{"formula": "gas-phase dissociative electron attachment e⁻ + ZnMe(StBu) → ZnMe⁻ + StBu", "xc": "B2GP-PLYP-D3(BJ)//ωB97X-D3(BJ)", "remark": "not checked against measurements", "thermochemical threshold energy at 0 K [eV]": 2.70}
{"formula": "(110) face of silicon in which every outermost atom carries one hydrogen atom", "case": "reaction Si-H* + SiH3Cl → Si-SiH3* + HCl, 1.25 nm² cell, gas at 10 Pa", "xc": "transition-state theory on rev-vdW-DF2//r²SCAN+rVV10", "remark": "this method missed its lab check on sticking probabilities; with estimated vibrations", "log10 of the net rate per site in s⁻¹, ignoring competing reactions (150 °C)": -22.6, "log10 of the net rate per site in s⁻¹, ignoring competing reactions (250 °C)": -18.1, "log10 of the net rate per site in s⁻¹, ignoring competing reactions (350 °C)": -15.1, "log10 of the net rate per site in s⁻¹, ignoring competing reactions (450 °C)": -12.8}
{"formula": "single Rh atom adsorbed on the pristine β-Si₃N₄(0001) surface", "case": "unreacted with the surface", "xc": "HSE06+D3(BJ)//r²SCAN+rVV10", "remark": "the same calculation in r2SCAN+rVV10 missed its lab check; the surface is metastable, as it has a lower form", "binding energy against the free atom (positive if bound) [eV]": 4.61}
{"formula": "CH₃C(CH₂)CH₃* on Si-terminated t-WSi₂(112)", "xc": "rev-vdW-DF2", "shortest bond from adsorbate C to surface Si [Å]": 1.94, "longest C-C bond length within the adsorbate [Å]": 1.55}
{"formula": "a-InGaZnO (In:Ga:Zn = 3:1:2)", "case": "Zn atom (bonded to 4 O; 3.55 Å from the defect) at interstitial H (charge -1; as H on metal; nearest metals Ga at 1.6 Å, Zn at 2.1 Å, In at 3.1 Å, Zn at 3.2 Å and In at 3.3 Å)", "xc": "r²SCAN", "remark": "not checked against measurements; a learned potential made the glass; usually not the lowest form at this charge; includes a lasting rearrangement of the glass; without the cell's charged background, about 0.2 eV higher per unit of positive charge; with the core hole its sign may differ", "initial-state Zn 1s binding-energy shift (relative to its element's mean in the defect-free film) [eV]": -0.23, "initial-state Zn 1s binding-energy shift (relative to the same atom without the defect) [eV]": -0.03}
{"formula": "unmodified copper (100)", "case": "ordered monolayer of the carboxylic acid C19H38O2 (R-COOH → RCOO* + ½ H2, R = octadecyl), 5.26 molecules per nm², 2 per cell", "xc": "optB88-vdW on rev-vdW-DF2 geometries", "remark": "not checked against measurements; noisy by about 0.05 eV", "work function of the uncoated surface [eV]": 4.83}
{"formula": "amorphous Ga₂O₃ (a-Ga₂O₃)", "case": "O atom (bonded to 3 Ga; 2.59 Å from the defect) at an O vacancy (charge 0; the missing O was bonded to 2 Ga; nearest metals Ga at 1.3 Å, Ga at 1.6 Å, Ga at 3.0 Å, Ga at 3.5 Å and Ga at 3.7 Å)", "xc": "HSE06 on r²SCAN geometries", "remark": "such values missed their lab check; a learned potential made the glass; includes a lasting rearrangement of the glass", "quadrupole coupling C_Q of ¹⁷O [MHz]": 3.58}
{"formula": "zinc-blende boron phosphide", "case": "As at the B position (As_B), charge +2", "xc": "r²SCAN", "distance from As to P (the 4 nearest P) [Å]": 2.23, "stretching force constant between As and P (the 4 nearest P) [eV/Å²]": 12.1}
{"formula": "β-phase ZrF₄(100)", "case": "reaction Zr* + 4 F* + 4 Al(CH3)3(g) → Zr vacancy + Zr(CH3)4(g) + 4 AlF(CH3)2(g) at a top Zr atom (originally bonded to 6 F), 1.54 nm² cell", "xc": "ωB97M-V//r²SCAN+rVV10", "remark": "r2SCAN+rVV10 missed its lab check on which materials etch", "overall reaction energy per atom removed [eV]": 4.86}
{"formula": "baddeleyite-type hafnium oxide", "case": "Bi at the Hf position (Bi_Hf)", "xc": "G0W0 from r²SCAN + r²SCAN relaxation energies", "remark": "spin-orbit coupling matters here, and is left out; a charge may not be stable; the host's gap may be too narrow; not converged with the cell's size; not checked against measurements", "transition level above valence band (+1/0) [eV]": 2.01, "transition level above valence band (0/-1) [eV]": 1.85}
{"formula": "the gas-phase dissociative electron attachment e⁻ + ZrCpBr3 → ZrBr3 + Cp⁻", "xc": "B2GP-PLYP-D3(BJ)//ωB97X-D3(BJ)", "remark": "not checked against measurements", "thermochemical threshold energy at 0 K [eV]": 2.66}
{"formula": "amorphous InGaZnO₄ (a-InGaZnO₄)", "case": "O atom (neighbours Ga at 1.84 Å (which has 5 O), Zn at 1.97 Å (4 O), In at 2.10 Å (4 O)), defect-free, quenched sample 6, 1 eV broadening, energy scale calibrated to ZnO's measured peak", "xc": "r²SCAN with a full core hole", "remark": "not checked against measurements; a learned potential made the glass", "peak cross-section of the O K-edge absorption (1st of 3 peaks) [Mb]": 0.91, "peak cross-section of the O K-edge absorption (2nd of 3 peaks) [Mb]": 0.79, "peak cross-section of the O K-edge absorption (3rd of 3 peaks) [Mb]": 0.48}
{"formula": "separation of Rh(NO)⁺ into Rh⁺ and NO fragments in vacuum", "xc": "ωB97M-V//ωB97X-D3(BJ)", "remark": "not checked against measurements; unsure, as CCSD(T) disagrees; an atom's spin-orbit lowering may be too small", "dissociation energy at 0 K [eV]": 1.55}
{"formula": "an extra Al atom in amorphous TiB2", "case": "relaxed from the largest voids, mean over sites", "xc": "RPBE on r²SCAN geometries", "remark": "not checked against measurements; a learned potential made the glass; the glass settled further at some sites", "solution energy (against bulk Al) [eV]": -0.08}
{"formula": "single Bi atom on freestanding InSe monolayer with one Se vacancy in the top Se layer", "case": "where it lands from above", "xc": "r²SCAN+rVV10", "Bader charge of Bi [e]": -0.11, "Hirshfeld moment of Bi [μB]": 0.50, "net spin moment [μB]": 1, "shortest Bi-In distance [Å]": 2.88}
{"formula": "an isolated pair of neutral Mg and Cd atoms", "case": "lowest electronic state found, relative to the separate atoms", "xc": "scalar-relativistic ωB97M-V", "remark": "not checked against measurements", "interaction energy (0.2 Å apart) [eV]": 10392.1, "interaction energy (0.25 Å apart) [eV]": 6384.1, "interaction energy (0.3 Å apart) [eV]": 4208.9, "interaction energy (0.35 Å apart) [eV]": 2938.1, "interaction energy (0.4 Å apart) [eV]": 2101.2, "interaction energy (0.45 Å apart) [eV]": 1513.8}